Simulation summary

Within PBEsol, orthorhombic Li4NiN2 (Immm) (remark: not the ground state; doubtful: two programs disagree under PBEsol) is found to have a largest on-site spin moment of 0.977 μB. Within HSE06, Mg3MnO4 (Cmmm) (on the lattice of Mg3CuO4) is found to have a largest on-site spin moment of 4.314 μB. Within r2SCAN, Hf2VCr2N5 (R3m) (remark: doubtful: the cells may differ in a second way, such as a distortion that only some of them made, so their differences needn't come from the stated change) is found to have a largest on-site spin moment of 2.316 μB. Within HSEsol, tetragonal NaPrRuH6 (P4/nmm) is found to have a largest on-site spin moment of 1.908 μB. tetragonal BaCrS2 (P4/nmm) (↑↓↑↓ spin order) was studied in WC, where its largest on-site spin moment equals 3.483 μB and its magnetic energy difference ΔE vs. the FM-start calculation equals -4.955 meV per Cr atom. trigonal MoSn3Te8 (P3m1) was studied in HSE12 (remark: doubtful), where its largest on-site spin moment equals 2.548 μB. Within revPBE0, monoclinic Cs4IrS4 (C2/m) (uniaxial strain ε = -1.5% along [100]) (remark: not the ground state) is found to have a largest on-site spin moment of 1.494 μB. Within SCAN+rVV10, orthorhombic CdMnSSe (Pmm2) (antiferromagnetic order between adjacent (110) planes) is found to have a largest on-site spin moment of 4.239 μB. Within HSE06, monoclinic CaCr2S4 (P2/m) (spiral order, spins rotating in 120° steps) is found to have a largest on-site spin moment of 3.058 μB and a magnetic energy difference ΔE vs. the FM-start calculation of -0.843 meV per Cr atom. Within HSE06, trigonal SrCoAlO6 (P-31c) is found to have a largest on-site spin moment of 0.982 μB. trigonal manganese monoselenide (P-3m1) was studied in LDA, where its largest on-site spin moment equals 4.215 μB. Within HSE06, cubic CrCo (Pm-3m) (remark: doubtful) is found to have a largest on-site spin moment of 1.966 μB.